DFT results

We ran HSE06 on r2SCAN geometries on an O atom (bonded to 2 Ga and 2 Zn at 1.94 to 2.08 Å) in a-InGaZnO4 model prepared by cooling at 270 K/ps (quenched structure 7, no defects) (remark: such values missed their lab check; a learned potential made the glass) and found that its ¹⁷O quadrupole coupling C_Q (eQV_zz/h) is 2.85 MHz.